Simulation summary

PtKF6 in R-3 by DFT-r2SCAN → electric field gradient (EFG) Vzz at potassium nuclei 0.96 ×10²¹ V/m², K-site field-gradient asymmetry parameter 0.00, magnitude of e²qQ/h at the K site 1.40 MHz, highest zero-field quadrupole resonance frequency of the K nuclei 0.699 MHz, electric field gradient (EFG) Vzz at fluorine nuclei 21.3 ×10²¹ V/m², F-site field-gradient asymmetry parameter 0.14
ZnRa2Ge2O7 in P-421m by DFT-r2SCAN → electric field gradient (EFG) Vzz at radium nuclei 18.2 ×10²¹ V/m², Ra-site field-gradient asymmetry parameter 0.63, electric field gradient (EFG) Vzz at zinc nuclei 5.23 ×10²¹ V/m², Zn-site field-gradient asymmetry parameter 0.00, magnitude of e²qQ/h at the Zn site 15.4 MHz, highest zero-field quadrupole resonance frequency of the Zn nuclei 4.63 MHz